## Mo4Se3Te5 in Pm
DFT (r2SCAN) results
remark: doubtful: it includes the strain energy of another functional's geometry
ΔH_f: -0.44 eV atom⁻¹